Calculated properties

[derived from HSE06, and from the study of self-trapping (r2SCAN, with the carrier's self-interaction removed), with any spin-orbit correction] ZnSeO4 [I-4]: computed separation of the self-trapped hole level from the CBM (any SOC correction included in the gap) = 3.05 eV
[derived from HSE06, and from the study of self-trapping (r2SCAN, with the carrier's self-interaction removed), with any spin-orbit correction] NaSc8(NH)(NH2)3F20 [Pm, no. 6]: computed separation of the self-trapped hole level from the CBM (any SOC correction included in the gap) = 1.54 eV
[derived from HSE06, and from the study of self-trapping (r2SCAN, with the carrier's self-interaction removed), with any spin-orbit correction] Mg7HfSn7GeF48 [R3, no. 146]: computed separation of the self-trapped hole level from the CBM (any SOC correction included in the gap) = 1.61 eV
[derived from HSE06, and from the study of self-trapping (r2SCAN+rVV10, with the carrier's self-interaction removed), with any spin-orbit correction] NaAgP6O16 [P1, no. 1]: computed separation of the self-trapped hole level from the CBM (any SOC correction included in the gap) = 2.74 eV
[derived from HSE06, and from the study of self-trapping (r2SCAN, with the carrier's self-interaction removed), with any spin-orbit correction] Mg5Zn14ScO(OH)20F19 [P1, no. 1]: computed separation of the self-trapped hole level from the CBM (any SOC correction included in the gap) = 2.45 eV
[derived from HSE06, and from the study of self-trapping (r2SCAN, with the carrier's self-interaction removed), with any spin-orbit correction] InAlCl4 [P2_1/c, no. 14]: computed separation of the self-trapped hole level from the CBM (any SOC correction included in the gap) = 2.08 eV
[derived from HSE06, and from the study of self-trapping (r2SCAN+rVV10, with the carrier's self-interaction removed), with any spin-orbit correction] Ge2NbOF7 [P21]: computed separation of the self-trapped hole level from the CBM (any SOC correction included in the gap) = 1.62 eV
[derived from HSE06, and from the study of self-trapping (r2SCAN+rVV10, with the carrier's self-interaction removed), with any spin-orbit correction] Na3HI2 [Pnma, no. 62]: computed separation of the self-trapped hole level from the CBM (any SOC correction included in the gap) = 2.44 eV
[derived from HSE06, and from the study of self-trapping (r2SCAN+rVV10, with the carrier's self-interaction removed), with any spin-orbit correction] Mg4Zn4P12ON24 [P-43m, no. 215]: computed separation of the self-trapped hole level from the CBM (any SOC correction included in the gap) = 1.64 eV
[derived from HSE06, and from the study of self-trapping (r2SCAN, with the carrier's self-interaction removed), with any spin-orbit correction] CsGaOF2 [Pbcm, no. 57]: computed separation of the self-trapped hole level from the CBM (any SOC correction included in the gap) = 2.94 eV
[derived from HSE06, and from the study of self-trapping (r2SCAN+rVV10, with the carrier's self-interaction removed), with any spin-orbit correction] Rb2CdBr2F2 [I4/mmm, no. 139]: computed separation of the self-trapped hole level from the CBM (any SOC correction included in the gap) = 3.02 eV
[derived from HSE06, and from the study of self-trapping (r2SCAN+rVV10, with the carrier's self-interaction removed), with any spin-orbit correction] K19BaO(CN2)8F3 [C2, no. 5]: computed separation of the self-trapped hole level from the CBM (any SOC correction included in the gap) = 2.45 eV
[derived from HSE06, and from the study of self-trapping (r2SCAN+rVV10, with the carrier's self-interaction removed), with any spin-orbit correction] Cs3ScBr6 [R-3c, no. 167]: computed separation of the self-trapped hole level from the CBM (any SOC correction included in the gap) = 2.40 eV